With r²SCAN, we obtain for Rh6ZrGe3P (P-6m2, no. 187) a cell volume per atom of 14.7 Å^3/atom.

With r²SCAN, we obtain for Al2Ni2La3 (Pbcm, no. 57) a calculated band gap E_g of 0.00 eV.

Calculations on Ba3CaAm2O9 (P-3m1) with r²SCAN yield a m_h* (ab plane) of 2.6 m_0 and a hole mass parallel to the c-axis of 27 m_0.

With r²SCAN, we obtain for GaIrTi2 (Cmmm, no. 65) a mean interband ε″ (800–2500 nm) of 33.

With r²SCAN, we obtain for Pd3IrLa2Ge4 (P-4m2, no. 115) a calculated band gap E_g of 0.00 eV.

With r²SCAN, we obtain for Pt2Nb5Ta4 (C2/m, no. 12) an absorptive part of the interband relative permittivity at 3 eV of 16 and an absorptive part of the interband relative permittivity at 5 eV of 15.

With r2SCAN+U, we obtain for CuZn4Te4O12Cl2 (P-1, no. 2) a closest Te–O contact distance of 1.89 Å, a closest Cu–O contact distance of 1.90 Å, a closest Zn–O contact distance of 1.92 Å and a closest Zn–Cl contact distance of 2.42 Å.

With r2SCAN+rVV10, we obtain for Mg2In2Se4S (P-3m1) a closest In–Se contact distance of 2.49 Å, a closest Mg–Se contact distance of 2.66 Å and a closest Mg–S contact distance of 2.73 Å.